Computed values

Crystal, Case, Theory, Remark, "log10 rate constant (s⁻¹) at 100 °C for M–H → M′–H transfer over the lowest barrier, q = 0", "log10 rate constant (s⁻¹) at 250 °C for M–H → M′–H transfer over the lowest barrier, q = 0", "log10 rate constant (s⁻¹) at 400 °C for M–H → M′–H transfer over the lowest barrier, q = 0"
two H trapped at one O vacancy in amorphous Ga–Zn–O with an Ga:Zn cation ratio of 1:5, averaged over sites, HSE06 + transition-state theory with r²SCAN prefactors, a learned potential made the glass; not checked against measurements, 3.1, 6.0, 7.6